Calculated properties

compound  space group  system  functional  remark  result
HfRhPdSn  F-43m  (110) face, 9.2 Å thick  PBEsol  -  vacuum work function 4.24 eV
Hf5N4  R-3m  (10-11) face, 8.2 Å thick  TM  doubtful: it includes the strain energy of another functional's geometry  specific surface energy 2.45 J/m^2
TiWN2  P3m1  (11-20) face, 4.6 Å thick  PBEsol  -  electronic DOS in a window of about ±0.2 eV centered on the Fermi energy 0.457 states/eV per atom
Ag3CdBi8S15  Cm  far pair  PBEsol  -  calculated largest spacing between adjacent energy levels near the Fermi level 0.592 eV; calculated E_LUMO − E_HOMO 0.000 eV
MgY2AlN  P4/mmm  neutral Mg_Y, relative to the pure elements, supercell of 40 atoms  PBEsol  -  formation energy 1.49 eV
Pb2CdS3  Cmcm  -  HSE06  -  formation energy -0.57 eV/atom
Bi2Sb2STe5  Cm  neutral S_Sb (site 2 of 2), calculated in a cell of 30 atoms  r2SCAN+D3(BJ)  doubtful: the moment doesn't fit the electron count, so bands are partly filled on this k-mesh  net spin magnetic moment per cell 0.780 μB; highest spin moment of any atom 0.120 μB
CrRuIrGa  -  (110) film, about 10 Å thick, with Mo for the outermost Cr  HSE06  -  electronic DOS in a window of about ±0.2 eV centered on the Fermi energy 0.267 states/eV per atom; spin polarisation of the electronic states near the Fermi level 13.06 %; highest spin moment of any atom 2.698 μB
CaSn2Te3  P-3m1  (11-20) face, 11.1 Å thick  PBEsol  -  E_vac − E_CBM 3.78 eV
ScSbTe  Pnma  (001) face, 14.5 Å thick  HSEsol  doubtful: this k-mesh is coarse for a metal  E_vac − E_CBM 4.32 eV
Si2Te2I  P-1  sheet, 2 layers  SCAN  -  IP 5.09 eV
Ge4Se3S  Cm  -  r2SCAN+rVV10  -  crystal density 4.524 g/cm^3; mean nearest-neighbor separation 2.482 angstrom; mean interatomic distance between sulfur and its 3 nearest neighbouring atoms 2.432 angstrom; mean interatomic distance between selenium and its 3 nearest neighbouring atoms 2.543 angstrom
Ca3PdGe3  Cmcm  neutral Ge_i, relative to the pure elements, supercell of 28 atoms  PBEsol  -  formation energy 0.98 eV
Hf6FeTe2  P31m  P_Te, site fraction 1/6  PBEsol  -  electronic DOS in a window of about ±0.4 eV centered on the Fermi energy 0.693 states/eV per atom
Nb3WC4  R-3m  Ta_W, site fraction 1/4  r2SCAN+SOC  -  substitutional energy -1.94 eV
Ti2VGe6  C222  (001) surface, 20.0 Å film  HSE06  -  electronic DOS in a window of about ±0.2 eV centered on the Fermi energy 0.383 states/eV per atom
Pt4Ni  I4/m  (110) face, 12.9 Å thick  PBEsol+DMFT  -  largest paramagnetic-state d-shell local moment at long times 0.463 μB; maximum instantaneous local moment of a d shell 1.064 μB; effective mass enhancement 1.376
NbCo2Cu  Fm-3m  Au_Cu, site fraction 1/8  vdW-DF-cx  -  electronic DOS in a window of about ±0.4 eV centered on the Fermi energy 0.633 states/eV per atom
ZrMo3C2N2  C2/m  (010) face, 4.4 Å thick  r2SCAN+SOC  -  vacuum work function 4.27 eV
Y2Au2Pb  -  film, in (100) orientation,, roughly 8 angstroms thick  PBEsol  -  vacuum work function 3.59 eV
Nb3MoRu2  P4/mmm  (110) face, 6.7 Å thick  PBEsol  -  vacuum work function 4.60 eV
YHfP2  -  film, in (11-20) orientation,, ≈8-Å-thick layer with the outermost Y substituted by Er, indices in the ordered crystal's lattice basis  PBEsol  -  vacuum work function 3.73 eV
In4Ga4Se7Te  P1  neutral V_Ga (site 2 of 4), calculated in a cell of 32 atoms  HSE06+D3(BJ)  -  calculated largest spacing between adjacent energy levels near the Fermi level 0.876 eV; calculated E_LUMO − E_HOMO 0.038 eV; net spin magnetic moment per cell 1 μB; highest spin moment of any atom 0.130 μB
In3GaTeSe3  R3m  -  LDA  -  calculated E_LUMO − E_HOMO 0.131 eV